DFT results

r2SCAN meta-GGA predicts that double perovskite InSr2SbO6 has a magnetization M of 0.0 μB/atom. r2SCAN meta-GGA gives PdTiSi (#62) a magnetization M of 0.0 μB/atom.